Crystal  Space group  System  Theory  Remark  Formation energy [eV]
Bi4Se3Te3  #8  neutral vacant selenium site (Vac(Se)) (site 1 of 3), supercell size: 30 atoms, reference: pure elements  PET-MAD-S 1.6+D3(BJ) (machine-learned potential)  -  2.24
NbMoS2Se2  P-6m2  neutral Mo vacancy, 24-atom cell, from the pure elements  PET-OMAD-S (machine-learned potential)  doubtful: it includes the strain energy of another functional's geometry  5.23
Li3Al2GaO6  #12  neutral gallium antisite on the aluminum site (Ga(Al)), supercell size: 48 atoms, reference: pure elements  optB86b-vdW  doubtful: it includes the strain energy of another functional's geometry  3.27
OsRuAl4  #12  neutral vacant aluminum site (Vac(Al)) (next to 9 Al, 3 Os and 2 Ru), supercell size: 36 atoms, reference: pure elements  PET-MAD-S 1.6 (machine-learned potential)  -  2.11
In2AlN3  #44  neutral aluminum antisite on the indium site (Al(In)), supercell size: 30 atoms, reference: pure elements  DFT-PBEsol  -  -2.69
InGa2Al3P6  #8  neutral vacant phosphorus site (Vac(P)) (site 1 of 6), supercell size: 36 atoms, reference: pure elements  PBE+D3  doubtful: it includes the strain energy of another functional's geometry  2.49
willemite-II Si3N4  -  neutral nitrogen interstitial (N(i)), in the silicon-rich limit, using a cell of 28 atoms  DFT-PBE  doubtful: it includes the strain energy of another functional's geometry  6.91
CdO  #44  neutral vacant cadmium site (Vac(Cd)), -1% biaxial (110) strain, 32-atom supercell, O-rich conditions  DFT-PBE  doubtful: it includes the strain energy of another functional's geometry  3.13
rock-salt ZrN  -  neutral interstitial carbon atom (C(i)), in the nitrogen-rich limit, using a cell of 32 atoms  DFT-PBEsol  -  4.32
Cd3HgZn4Se8  #160  neutral vacant zinc site (Vac(Zn)) (site 2 of 2), supercell size: 32 atoms, reference: pure elements  DFT-PBE  -  3.05
Ba2CuHgS4  #123  neutral vacant copper site (Vac(Cu)), supercell size: 32 atoms, reference: pure elements  DFT-PBE  doubtful: it includes the strain energy of another functional's geometry  0.63
LaMn2Si2  #139  neutral silicon antisite on the manganese site (Si(Mn)), supercell size: 25 atoms, reference: pure elements  DFT-PBE  -  0.56
wurtzite BP  -  neutral vacant boron site (Vac(B)), in the boron-rich limit, using a cell of 36 atoms  DFT (LDA)  -  3.71
WMoAl10  #149  neutral vacant aluminum site (Vac(Al)) (site 5 of 5), supercell size: 36 atoms, reference: pure elements  DFT-PBE  doubtful: it includes the strain energy of another functional's geometry  2.05
LiMn2InTe4  #121  neutral vacant manganese site (Vac(Mn)), supercell size: 32 atoms, reference: pure elements  optB88-vdW  doubtful: it includes the strain energy of another functional's geometry  1.25
NaMnAs  P4/nmm  neutral As vacancy, 24-atom cell, from the pure elements  DFT-PBEsol  -  3.38